First-principles data

compound, space group, case, theory, result
tetragonal Hf2RuNi, "P4/mmm, no. 123", -, r2SCAN, in-plane ρ0 × λ (⊥ c) 11.80 10⁻¹⁶ Ω m²; ρλ product along [001] 7.719 10⁻¹⁶ Ω m²
tetragonal Ni2CuSn, "I-4m2, no. 119", -, r2SCAN, in-plane ρ0 × λ (⊥ c) 7.700 10⁻¹⁶ Ω m²; ρλ product along [001] 6.973 10⁻¹⁶ Ω m²
tetragonal Ti2AgZn, "I4/mmm, no. 139", -, r2SCAN, in-plane ρ0 × λ (⊥ c) 5.632 10⁻¹⁶ Ω m²; ρλ product along [001] 12.59 10⁻¹⁶ Ω m²
fcc Ag, -, uniaxial [111] strain of -0.8%, WC, in-plane ρ0 × λ (⊥ c) 8.588 10⁻¹⁶ Ω m²; ρλ product along [001] 8.491 10⁻¹⁶ Ω m²; strain energy 0.534 meV per atom; uniaxial stress σ (positive in tension) -1.373 GPa
Mo3In, P4/mmm, -, r2SCAN, in-plane ρ0 × λ (⊥ c) 14.16 10⁻¹⁶ Ω m²; ρλ product along [001] 17.82 10⁻¹⁶ Ω m²
trigonal Ni2Ga2Ge, "P-3m1, no. 164", -, PBEsol, in-plane ρ0 × λ (⊥ c) 12.73 10⁻¹⁶ Ω m²; ρλ product along [001] 24.77 10⁻¹⁶ Ω m²; ν_VRH 0.301; polycrystalline longitudinal elastic wave velocity vl 5.253 km s⁻¹; transverse sound velocity vt of the polycrystalline aggregate 2.805 km s⁻¹; ΘD (elastic) 390.5 K
rhombohedral Ca2AuB, "R3m, no. 160", -, r2SCAN, in-plane ρ0 × λ (⊥ c) 15.52 10⁻¹⁶ Ω m²